{"formula": "CaCoSi", "sg": "P4/nmm", "case": "Rh on the Co site, site fraction 1/8", "xc": "WC", "electronic DOS in a window of about ±0.4 eV centered on the Fermi energy [states/eV per atom]": 0.605}
{"formula": "BaSnZnSb2", "sg": "Cc", "case": "neutral Ba vacancy, 30-atom cell", "xc": "HSE06 hybrid DFT", "remark": "doubtful", "electronic DOS in a window of about ±0.4 eV centered on the Fermi energy [states/eV per atom]": 0.166}
{"formula": "La2Au3Zn4Ga", "sg": "P-4m2", "case": "Al on the Zn site (site 1 of 3), site fraction 1/16", "xc": "DFT (PBEsol)", "electronic DOS in a window of about ±0.4 eV centered on the Fermi energy [states/eV per atom]": 0.615}
{"formula": "Hf4Ir3Cu", "sg": "Pmm2", "case": "Ni on the Cu site, site fraction 1/4", "xc": "r2SCAN+rVV10", "electronic DOS in a window of about ±0.4 eV centered on the Fermi energy [states/eV per atom]": 0.565}